* tetragonal hafnium zirconium titanium nitride (HfZrTi2N4) (P4mm): MS-B86bl DOS near EF (about ±0.2 eV) 0.387 states/eV per atom
* ThCr2Si2-type As2Rh2Sr: PBEsol average volume per atom 19.3 Å^3/atom
* Sn3Ge13 (Cm), neutral Sn vacancy (site 3 of 3), 48-atom cell, Sn-rich: MACE-MPA-0 (machine-learned potential) (remark: doubtful: a label or description may not fit the structure that was computed) E_f 0.97 eV
* hexagonal Ca-Ni-Ga compound CaNi2Ga (P6_3/mmc), V_{Ni}^0 center, 32-atom cell, from the pure elements: PBEsol E_f 0.76 eV
* tetragonal Mn-Au-Ag compound MnAu2Ag (I-4m2), Ni_{Ag} center, 1 in 9: PBEsol substitution energy -0.02 eV
* monoclinic zirconium cobalt germanide (Zr2CoGe2) (C2/m), Hf_{Zr} center (15-fold site), 8.33% Hf: r2SCAN lattice constant b 3.958 angstrom, volumetric strain based on volume per atom -0.284 %
* InNTi2 MAX phase, (10-10) face, 7.9 Å film: PBEsol work function Φ 3.69 eV
* monoclinic Pd-Au-Sn compound PdAu2Sn4 (C2/m), (010) face, 6.3 Å film: vdW-DF3-opt2 (remark: doubtful: it includes the strain energy of another functional's geometry) surface formation energy 0.89 J/m²